Simulation summary

Q: What does DFT-r2SCAN give for HfZrO4 (Pmmn) (remark: doubtful: it includes the strain energy of another functional's geometry)?
A: The ΔE_f is -3.82 eV atom⁻¹.

Q: What does DFT-r2SCAN give for a neutral Hf vacancy (site 1 of 2) in Al4Hf3C6 (R-3m) (52-atom cell)?
A: The N(E) within ~0.4 eV of E_F is 0.225 states/eV per atom.